Simulation summary

Calculations on neutral antisite Ti on the Ca sublattice in tetragonal CaTiIr₂Ge (space group I4̄m2) (25-atom supercell, elemental reference states) with MS0 (remark: doubtful: it includes the strain energy of another functional's geometry) yield a defect formation enthalpy ΔHf of 0.89 eV.